DFT results

Ca2GeSbBr5 (P3m1, no. 156) was studied in r2SCAN+rVV10, where its E_f equals -1.6 eV atom⁻¹.
Within r2SCAN+rVV10, BiSiF6 (R32, no. 155) is found to have an E_f of -2.8 eV atom⁻¹.
Within r2SCAN, V2Ru (P-3m1, no. 164) is found to have an E_f of -0.3 eV atom⁻¹.
RbKZnPb (P21/m) was studied in r2SCAN+rVV10, where its E_f equals -0.2 eV atom⁻¹.
Within HSE06, Tl2ZnF4 (I4/mmm, no. 139) is found to have an E_f of -2.1 eV atom⁻¹.
V3CAs (Cmcm, no. 63) was studied in r2SCAN, where its E_f equals -0.6 eV atom⁻¹.
Within HSE06, AcZn3N3 (R-3, no. 148) is found to have an E_f of -0.2 eV atom⁻¹.
Ti2O3F (P4/mmm) was studied in r2SCAN, where its E_f equals -3.3 eV atom⁻¹.
Within r2SCAN+rVV10, NaBCl4 (I-42m, no. 121) is found to have an E_f of -1.5 eV atom⁻¹.
Within PBE, CaP (Fm-3m, no. 225) is found to have an E_f of -0.7 eV atom⁻¹.
BaTaTe3 (P6_3/mmc, no. 194) was studied in r2SCAN+rVV10, where its E_f equals -1.0 eV atom⁻¹.
Measurements on PbCO3 (cerussite, Pnma) find a formation enthalpy of -699.2 kJ/mol (298.15 K). PbCO3 (R3m, no. 160) was studied in r2SCAN, where its E_f equals -1.5 eV atom⁻¹.
Within r2SCAN+rVV10, YBC (Cmcm) is found to have an E_f of -0.6 eV atom⁻¹.
Within r2SCAN+rVV10, BaCaF8 (P2/m) is found to have an E_f of -2.5 eV atom⁻¹.
When Li2SO4 (P21/c) is measured, the formation enthalpy is -1434.4 kJ/mol (298 K). Within r2SCAN+rVV10, Li2SO4 (P63/m) is found to have an E_f of -2.0 eV atom⁻¹.
Within r2SCAN, Th3AlC (Pm-3m, no. 221) is found to have an E_f of -0.3 eV atom⁻¹.
Within HSE06, SrZnSn2O6 (C2/m, no. 12) is found to have an E_f of -1.9 eV atom⁻¹.
high-pressure orthorhombic FeP4 was studied in r2SCAN, where its E_f equals -0.3 eV atom⁻¹.
Experimentally, ZnO (zincite, P63mc) has a formation enthalpy of -348.28 kJ/mol (298 K). ZnO (P4_2/mnm, no. 136) was studied in r2SCAN, where its E_f equals -1.6 eV atom⁻¹.
Na2Al2O(BO3)2 (P-31c, no. 163) was studied in r2SCAN+rVV10, where its E_f equals -2.8 eV atom⁻¹.
NdCo2B2 (P2_1/c, no. 14) was studied in r2SCAN, where its E_f equals -0.4 eV atom⁻¹.
Li2HPO4 (Pnma) was studied in r2SCAN, where its E_f equals -2.2 eV atom⁻¹.
Ni2ZrAl (P63/mmc) (no spin) was studied in r2SCAN, where its E_f equals -0.6 eV atom⁻¹.
Within r2SCAN+D4, WMoS4 (Pmm2, no. 25) is found to have an E_f of -0.9 eV atom⁻¹.
SrPd5 (P6/mmm) was studied in r2SCAN, where its E_f equals -0.4 eV atom⁻¹.
Na3AlAs2 (Ibam) was studied in r2SCAN+rVV10, where its E_f equals -0.6 eV atom⁻¹.
CsSnI2Cl (Pnma, no. 62) was studied in r2SCAN+rVV10, where its E_f equals -1.3 eV atom⁻¹.
Within r2SCAN, PbY4Ge3O14 (R-3m, no. 166) is found to have an E_f of -2.7 eV atom⁻¹.
Within r2SCAN, Tc3Al (P6_3/mmc, no. 194) is found to have an E_f of -0.1 eV atom⁻¹.
Within r2SCAN, BaYbNi2P2 (P-3m1, no. 164) is found to have an E_f of -1.0 eV atom⁻¹.
LaY2IrCl3 (P21/m) was studied in r2SCAN+rVV10, where its E_f equals -1.9 eV atom⁻¹.
Measurements on SnS2 (berndtite, P-3m1) find a formation enthalpy of -36.7 kcal/mol. Within r2SCAN+rVV10, SnS2 (Pnnm) is found to have an E_f of -0.4 eV atom⁻¹.